First-principles data

Calculations on Ba2SrCaS4 (space group Cmmm) with PBEsol yield a ΔE vs. P2/m order of 38.70 meV per atom.

Calculations on Nb2V2Pt (space group Cm) with LDA (remark: doubtful: it includes the strain energy of another functional's geometry) yield a ΔE vs. P2/m order of -15.65 meV per atom.

With LDA, we obtain for LiYI4 (space group C2/m) (remark: doubtful: it includes the strain energy of another functional's geometry) a ΔE vs. P2/m order of 43.04 meV per atom.

Calculations on SbTeSe4 (space group C2/c) with PET-MAD-S 1.6 (machine-learned potential) (remark: doubtful: it includes the strain energy of another functional's geometry) yield a ΔE vs. P2/m order of -0.636 meV per atom.